With PBEsol+DMFT, we obtain for a (101)-oriented surface of tetragonal Mn₃Si₄ in I4/mmm (8.5 Å film) a long-time d-shell moment in the paramagnet (maximum over sites) of 3.303 μ_B and a highest instantaneous on-site magnetic moment of the d electrons of 3.486 μ_B.
Calculations on the (0001) surface of Ti3In2 in R-3m (4.9 Å film) with PBEsol+DMFT yield a long-time d-shell moment in the paramagnet (maximum over sites) of 1.162 μ_B and a highest instantaneous on-site magnetic moment of the d electrons of 1.899 μ_B.
With PBEsol+DMFT, we obtain for Mn_Sc in wolframite-type scandium orthoniobate (1 in 4) a long-time d-shell moment in the paramagnet (maximum over sites) of 3.880 μ_B and a highest instantaneous on-site magnetic moment of the d electrons of 3.960 μ_B.
Calculations on monoclinic Au₆Cd₂Mn in C2/m with PBEsol+DMFT (remark: not the ground state) yield a long-time d-shell moment in the paramagnet (maximum over sites) of 3.882 μ_B and a highest instantaneous on-site magnetic moment of the d electrons of 3.965 μ_B.
With PBEsol+DMFT, we obtain for Se_Rh⁰ in rhombohedral NaRhSe₂ in R3̄m (28-atom cell) a long-time d-shell moment in the paramagnet (maximum over sites) of 0.054 μ_B and a highest instantaneous on-site magnetic moment of the d electrons of 1.165 μ_B.
With PBEsol+DMFT, we obtain for Sb_Fe in rhombohedral bismuth iron oxide in R3c (1 in 8) a long-time d-shell moment in the paramagnet (maximum over sites) of 4.716 μ_B and a highest instantaneous on-site magnetic moment of the d electrons of 4.742 μ_B.
With PBEsol+DMFT, we obtain for rhombohedral In₄MnS₈Sn in R3m (remark: not the ground state) a long-time d-shell moment in the paramagnet (maximum over sites) of 1.903 μ_B and a highest instantaneous on-site magnetic moment of the d electrons of 2.429 μ_B.
With PBEsol+DMFT, we obtain for Pb_Au in tetragonal Au₂Ti in I4/mmm (1 in 18) a long-time d-shell moment in the paramagnet (maximum over sites) of 0.672 μ_B and a highest instantaneous on-site magnetic moment of the d electrons of 1.745 μ_B.
Calculations on Mg_Cu in orthorhombic Ba₃Cu₂Fe₂O₅Se₂ in Fmmm (1 in 4) with PBEsol+DMFT (remark: not the ground state) yield a long-time d-shell moment in the paramagnet (maximum over sites) of 4.659 μ_B and a highest instantaneous on-site magnetic moment of the d electrons of 4.690 μ_B.
Calculations on F_B (site 1 of 2) in tetragonal B₄C₃Fe₄Y₃ in I4/mmm (12.5% F) with PBEsol+DMFT yield a long-time d-shell moment in the paramagnet (maximum over sites) of 1.851 μ_B and a highest instantaneous on-site magnetic moment of the d electrons of 2.368 μ_B.
Calculations on trigonal IMnO₆Rb in P312 with PBEsol+DMFT yield a long-time d-shell moment in the paramagnet (maximum over sites) of 2.957 μ_B and a highest instantaneous on-site magnetic moment of the d electrons of 3.166 μ_B.
With PBEsol+DMFT, we obtain for Si substituting for Ge in Zr2Fe3Ge in P63/mmc (1 in 6) a long-time d-shell moment in the paramagnet (maximum over sites) of 1.159 μ_B and a highest instantaneous on-site magnetic moment of the d electrons of 2.079 μ_B.
With PBEsol+DMFT, we obtain for V_Al⁰ in hexagonal AlCMoNb in P6₃mc (32-atom cell) a long-time d-shell moment in the paramagnet (maximum over sites) of 0.099 μ_B and a highest instantaneous on-site magnetic moment of the d electrons of 1.752 μ_B.
Calculations on trigonal Mn₄NbZr in P3̄m1 with PBEsol+DMFT yield a long-time d-shell moment in the paramagnet (maximum over sites) of 2.123 μ_B and a highest instantaneous on-site magnetic moment of the d electrons of 2.874 μ_B.
Calculations on hexagonal Mn₅Si₃ in P6₃/mcm with PBEsol+DMFT yield a long-time d-shell moment in the paramagnet (maximum over sites) of 0.996 μ_B and a highest instantaneous on-site magnetic moment of the d electrons of 2.176 μ_B.
With PBEsol+DMFT, we obtain for Hᵢ⁰ in orthorhombic O₆Pb₃Ru in Cmc2₁ (40-atom cell) a long-time d-shell moment in the paramagnet (maximum over sites) of 1.284 μ_B and a highest instantaneous on-site magnetic moment of the d electrons of 1.968 μ_B.
Calculations on a neutral Zr-on-Ga antisite (11-fold site) in ZrMnGa5 in P4/mmm (28-atom cell) with PBEsol+DMFT yield a long-time d-shell moment in the paramagnet (maximum over sites) of 1.929 μ_B and a highest instantaneous on-site magnetic moment of the d electrons of 2.567 μ_B.
With PBEsol+DMFT, we obtain for a (100)-oriented surface of tetragonal AuHfNb in P4/nmm (6.8 Å film) a long-time d-shell moment in the paramagnet (maximum over sites) of 0.415 μ_B, a highest instantaneous on-site magnetic moment of the d electrons of 1.858 μ_B and a quasiparticle mass enhancement 1/Z of 1.137.
Calculations on CaCoCuGe2 in I-4m2 with PBEsol+DMFT yield a long-time d-shell moment in the paramagnet (maximum over sites) of 0.445 μ_B and a highest instantaneous on-site magnetic moment of the d electrons of 1.435 μ_B.
Calculations on Cu3Au-type MnPd₃ with PBEsol+DMFT yield a long-time d-shell moment in the paramagnet (maximum over sites) of 4.054 μ_B and a highest instantaneous on-site magnetic moment of the d electrons of 4.141 μ_B.
With PBEsol+DMFT, we obtain for Li_Mg in trigonal LaMgNi₂P₂ in P3̄m1 (1 in 4) a long-time d-shell moment in the paramagnet (maximum over sites) of 0.061 μ_B and a highest instantaneous on-site magnetic moment of the d electrons of 0.961 μ_B.
With PBEsol+DMFT, we obtain for orthorhombic Ge₂Ni₂Sr in Fmmm a long-time d-shell moment in the paramagnet (maximum over sites) of 0.065 μ_B, a highest instantaneous on-site magnetic moment of the d electrons of 0.981 μ_B and a quasiparticle mass enhancement 1/Z of 1.212.
With PBEsol+DMFT, we obtain for a (100)-oriented surface of orthorhombic lanthanum titanium trioxide in Pnma (5.6 Å film) a long-time d-shell moment in the paramagnet (maximum over sites) of 0.340 μ_B, a highest instantaneous on-site magnetic moment of the d electrons of 1.324 μ_B and a quasiparticle mass enhancement 1/Z of 1.520.
Calculations on hexagonal CoCuIn₂ in P6/mmm with PBEsol+DMFT yield a long-time d-shell moment in the paramagnet (maximum over sites) of 0.826 μ_B and a highest instantaneous on-site magnetic moment of the d electrons of 1.560 μ_B.
With PBEsol+DMFT, we obtain for a (010)-oriented surface of orthorhombic Mo₂TaW in Immm (4.5 Å film) a long-time d-shell moment in the paramagnet (maximum over sites) of 0.140 μ_B, a highest instantaneous on-site magnetic moment of the d electrons of 1.776 μ_B and a quasiparticle mass enhancement 1/Z of 1.071.
With PBEsol+DMFT, we obtain for an ultrathin sheet of trigonal C₆FeN₆Sn₂ in P3̄ (1 layer) a long-time d-shell moment in the paramagnet (maximum over sites) of 0.054 μ_B and a highest instantaneous on-site magnetic moment of the d electrons of 1.434 μ_B.
Calculations on a (100)-oriented surface of orthorhombic GdO₃Ti in Pnma (11.2 Å film) with PBEsol+DMFT yield a long-time d-shell moment in the paramagnet (maximum over sites) of 0.771 μ_B and a highest instantaneous on-site magnetic moment of the d electrons of 1.350 μ_B.
With PBEsol+DMFT, we obtain for the (11-20) surface of RuCo3 in P-6m2 (3.8 Å film) a long-time d-shell moment in the paramagnet (maximum over sites) of 1.383 μ_B, a highest instantaneous on-site magnetic moment of the d electrons of 1.798 μ_B and a quasiparticle mass enhancement 1/Z of 3.042.
With PBEsol+DMFT, we obtain for monoclinic MoBr₄ (molybdenum(IV) bromide) in C2/m a long-time d-shell moment in the paramagnet (maximum over sites) of 0.810 μ_B and a highest instantaneous on-site magnetic moment of the d electrons of 1.882 μ_B.
Calculations on Ni3Sn-type InTi₃ with PBEsol+DMFT yield a long-time d-shell moment in the paramagnet (maximum over sites) of 0.230 μ_B and a highest instantaneous on-site magnetic moment of the d electrons of 1.693 μ_B.
With PBEsol+DMFT, we obtain for V_Fe⁰ (site 2 of 4) in cubic Fe₁₅Mn in Pm3̄m (32-atom cell) a long-time d-shell moment in the paramagnet (maximum over sites) of 2.937 μ_B and a highest instantaneous on-site magnetic moment of the d electrons of 3.285 μ_B.
With PBEsol+DMFT, we obtain for As_Ge in Cu2Sb-type manganese aluminum germanide in P4/nmm (1 in 8) a long-time d-shell moment in the paramagnet (maximum over sites) of 1.702 μ_B and a highest instantaneous on-site magnetic moment of the d electrons of 2.440 μ_B.